Simulation summary

According to a mean-field microkinetic model on r2SCAN+rVV10//rev-vdW-DF2 (worse than guessing on published processes), the PtCl2(CO)2–purge–Si3H8–purge sequence for thermal ALD of PtSi on the Si-terminated PtSi(011) substrate (lattice constants b < a < c) (doses: 10 Pa for 2 s then 100 Pa for 10 s, with 5 s purges) (remark: this model missed its lab check; growth from the precursor alone may be false; the model has no sink for the precursor's carbon, so any that stays limits growth; some by-products' volatility is assumed; saturation is unsure, as dense layers rebuild the surface; self-limited growth; the amount may depend on the film's assumed reach) has a net Pt growth per cycle (400 °C) of 18 atoms/nm² and a net Si growth per cycle (400 °C) of 18 atoms/nm².